Y2MnPd9 in P4/mmm
functional: DFT-r2SCAN
largest magnetic moment from the spin density integrated over an atomic sphere: 4.22 μ_B

AuMn4Zr5 in P4/mmm
functional: DFT-r2SCAN
largest magnetic moment from the spin density integrated over an atomic sphere: 3.70 μ_B

TiCu2 in Cmcm
functional: DFT-r2SCAN
largest magnetic moment from the spin density integrated over an atomic sphere: 0.56 μ_B

Cl2FeHg in C2/m
functional: r2SCAN+U+rVV10
largest magnetic moment from the spin density integrated over an atomic sphere: 3.61 μ_B

Gd5Ga3 in P4/ncc
functional: DFT-r2SCAN
largest magnetic moment from the spin density integrated over an atomic sphere: 7.33 μ_B
mean spin-splitting energy over the uppermost 1 eV of the occupied bands: 0.017 eV
splitting between spin-up and spin-down bands averaged over the bottom 1 eV of empty states: 0.019 eV
max. current spin polarization P_max: 0.0 %
energy difference E_non-AM − EAM between the most stable non-altermagnetic and altermagnetic orders: 7.1 meV per magnetic atom

Cl2IMnRb in P21/m
functional: r2SCAN+U+rVV10
largest magnetic moment from the spin density integrated over an atomic sphere: 4.32 μ_B

NbCoRhCu in F-43m
functional: DFT-r2SCAN
largest magnetic moment from the spin density integrated over an atomic sphere: 1.36 μ_B

B2 RuYb
functional: DFT-r2SCAN
largest magnetic moment from the spin density integrated over an atomic sphere: 0.64 μ_B